Compound & Space group & Case & Functional & Remark & Result & lab value \\
\hline
Rh$_2$IrAl$_3$ & P4/mmm & - & vdW-DF3-opt1 & doubtful: it includes the strain energy of another functional's geometry & formation energy -1.04 eV/atom & - \\
PbGe$_2$Cl$_6$ & C2/m & - & DD-r2SCANH & - & computed min. direct gap 5.245 eV & - \\
In$_4$GaAlN$_6$ & P3m1 & - & r²SCAN & - & frequency of the lowest Γ-point optical mode (negative values denote imaginary frequencies) 51.89 1/cm; directionally averaged lattice thermal conductivity κ$_L$ at 300 K 52.82 W/(m K); phonon thermal conductivity perpendicular to the c-axis at 300 K 60.76 W/(m K); directionally averaged lattice thermal conductivity at 300 K without isotope scattering 53.54 W/(m K) & - \\
HfSn4Se9Te & P3m1 & on the lattice of HfPt4Se9Te & r²SCAN & - & computed energy gap 0.00 eV & - \\
Zn$_2$Pd$_3$PtSi$_4$ & C2 & - & PET-OMat-S (machine-learned potential) & - & transverse sound velocity v$_t$ of the polycrystalline aggregate 2.380 km/s; θ$_D$ from elastic constants 313.4 K & - \\
AlPS$_2$Se$_2$ & C2 & - & PBEsol & - & computed energy gap 1.47 eV & - \\
KAuBr$_2$ & P6$_3$/mmc & - & rSCAN & doubtful: it includes the strain energy of another functional's geometry & formation energy -1.09 eV/atom & - \\
LaAg$_3$Al$_2$ & P6/mmm & - & r²SCAN & - & ρλ figure of merit for c-axis transport 11.44 10⁻¹⁶ Ω m² & - \\
LaPd$_2$Sb & R-3m & - & HSE06 & - & computed energy gap 0.00 eV & - \\
HfPdGeSi & Pmn2$_1$ & - & r2SCAN+D3(BJ)-ATM & - & N(E) within ~0.2 eV of E$_F$ 0.354 states/eV per atom & - \\
GaSeCl & P2$_1$/m & - & r2SCAN+D3(BJ) & - & computed energy gap 2.44 eV & - \\
KRhO$_2$ & P-3m1 & - & RPA@r2SCAN & - & formation energy -1.19 eV/atom & - \\
CoNi$_3$Al$_8$ & Pm-3m & - & EAM (force field) & - & bulk modulus K 106 GPa & - \\
PtCoSi & F-43m & on the lattice of PtPdSi & TM & - & N(E) within ~0.2 eV of E$_F$ 0.585 states/eV per atom; mean carrier speed at the Fermi energy 5.167 10⁵ m/s; largest local magnetic moment (spin contribution) 0.028 μB & - \\
Hf3NbBi2P2 & P3m1 & on the lattice of Hf3ZrBi2P2 & PBEsol & - & computed energy gap 0.00 eV & - \\
LiO & P42/mnm & +1.6% uniaxial strain along [100] & BLYP & - & frequency of the lowest Γ-point optical mode (negative values denote imaginary frequencies) 138.8 1/cm & - \\
SiGe3S8 & I-42m & - & LDA & - & cell volume per atom 20.4 Å³ per atom & - \\
scheelite-type calcium molybdate & I4$_1$/a & - & G0W0+BSE & - & exciton binding energy (lowest direct state) 1.368 eV; energy of the first bright exciton 4.477 eV; n at 589 nm including e–h interaction 2.046 & refractive index 1.974 (powellite, tetragonal, at 589 nm) \\
ZrSnSe$_2$Te$_2$ & P3m1 & on the lattice of ZrTiSe2Te2 & HSE06 & - & computed energy gap 0.00 eV & - \\
ZrTa2MoB4 & Pmm2 & - & rev-vdW-DF2 & doubtful: it includes the strain energy of another functional's geometry & formation energy -0.75 eV/atom & - \\
CuAl$_5$ & C2/m & - & EAM (force field) & - & isotropic shear modulus μ (Hill approximation) 36.14 GPa; modulus of elasticity (Hill average) 96.22 GPa; polycrystalline Poisson's ratio ν (Hill average) 0.331; speed of sound (longitudinal, polycrystalline) 6.439 km/s; transverse sound velocity v$_t$ of the polycrystalline aggregate 3.233 km/s; θ$_D$ from elastic constants 429.4 K & - \\
Ga5NAs4 & I-4m2 & - & PBEsol & - & isotropic shear modulus μ (Hill approximation) 45.67 GPa; modulus of elasticity (Hill average) 115.3 GPa; C11 150.4 GPa; C12 37.99 GPa; C13 58.12 GPa; C33 117.4 GPa & - \\
Co$_2$NiSi$_3$P$_6$ & C2 & at 8 GPa & r²SCAN & - & cell volume per atom 15.5 Å³ per atom & - \\
Nb$_5$Zn & P-62m & on the lattice of Zr5Zn & optB86b-vdW & - & N(E) within ~0.2 eV of E$_F$ 1.481 states/eV per atom & - \\
NaAgCaSnS$_4$ & I-4 & - & PBEsol & - & harmonic average of the effective mass of holes over crystal directions 1.115 m₀; isotropic shear modulus μ (Hill approximation) 8.14 GPa; modulus of elasticity (Hill average) 22.91 GPa; C11 54.91 GPa; C12 42.69 GPa & - \\
TaNb6Zn & Pm-3 & - & PBEsol+DMFT & - & maximum PM-phase persistent d-shell moment 0.126 μB; largest instantaneous d-shell magnetic moment 1.752 μB; quasiparticle mass enhancement 1.110 & - \\
Y2RuSi2 & P4/mbm & - & HSE06 & - & computed energy gap 0.00 eV & - \\
SrAgTeCl & P4/nmm & - & SCAN0 & - & computed min. direct gap 3.248 eV & - \\
Rh$_2$Cl$_2$I$_3$Br & P1 & - & LDA & - & computed energy gap 0.85 eV & - \\
Sn$_3$Pb$_3$Si$_2$ & P3m1 & +0.5% biaxial strain in the (0001) plane & PBEsol & - & frequency of the lowest Γ-point optical mode (negative values denote imaginary frequencies) 17.98 1/cm & - \\
RbK3Na2Sb2 & P3m1 & - & r2SCAN-L & - & harmonic average of the effective mass of holes over crystal directions 0.792 m₀ & - \\
RhMn & Pm-3m & on the lattice of RhGa & SOGGA11 & - & computed energy gap 0.00 eV & - \\